DFT results

Au6Sn3Bi in Cmc21; DFT-PBEsol (remark: without LO-TO splitting); top zone-centre optical mode: 161 cm-1
A15 W$_{3}$Si, Ge-for-Si substitution, 12.5% Ge doping; r2SCAN+SOC; electronic DOS in a window of about ±0.4 eV centered on the Fermi energy: 0.419 states/eV per atom
LaAuZn$_{2}$Ge in I4mm, #107; r2SCAN+SOC; electronic DOS in a window of about ±0.2 eV centered on the Fermi energy: 0.385 states/eV per atom
Ge6SnSe8 in R-3, sheet, 1 layer; HISS; electron affinity χ: 4.7 eV
Ca$_{3}$Ag$_{2}$Zn in P4/mmm, #123, Zr-for-Ca substitution (next to 4 Ag and 4 Zn), 1 of 12 replaced; DFT (r2SCAN); a-axis lattice constant: 3.642 Å; c: 10.98 Å; doped-site bond distance d$_{avg}$, averaged over the 8 nearest neighbours: 2.895 Å; ΔV$_{atom}$/V$_{atom}$: -2.321 %
MgTi$_{4}$Rh$_{5}$ in P4/mmm, #123; DFT-PBEsol; calculated bandgap: 0.0 eV
La$_{6}$Sn$_{3}$O$_{2}$(1 0 1) surface in I4/mmm, #139, d$_{slab}$ = 14.3 Å; hybrid DFT (HSE06); vacuum work function: 2.1 eV
Y3RuIn3Ge2 in P-62m; DFT (r2SCAN); electronic DOS in a window of about ±0.2 eV centered on the Fermi energy: 0.272 states/eV per atom